Calculated properties

- Lu-doped polar orthorhombic HfO2 (Pca2₁) with Lu on 6.25% of cation sites and charge-compensating vacancies on 1.56% of O sites, epitaxially strained to the (001) plane of the polar phase at 0% biaxial strain, in its own lowest-energy orientation, single Hf30Lu2O63 SQS: r2SCAN+rVV10 mean Bader charge of Lu 2.21 e, mean Bader charge of Hf 2.73 e, mean Bader charge of O -1.37 e